Simulation summary

LaAu4Cd3 in P4/mmm, #123 / r2SCAN / formation enthalpy: -0.35 eV per atom
Sn8SiC7 in P3m1, #156, 2 GPa / rev-vdW-DF2 / theoretical VBM–CBM gap: 0.00 eV